Simulation summary

Crystal & Symmetry & Case & Functional & Result \\
\hline
La2GaAlO6 & R-3 & temperature: 300 & r²SCAN & lattice thermal conductivity along c at 300 K by the Boltzmann equation in r2SCAN 5.51 W/(m K) \\
Mg2TiVWN5 & P63mc & wavelength: 633, thickness: 10 & r²SCAN & reflectance at 633 nm 26 %; plasmonic quality −ε1/ε2 at 633 nm 0.00; lightness L* 59; redness a* 1; yellowness b* -7; chroma C* 7 \\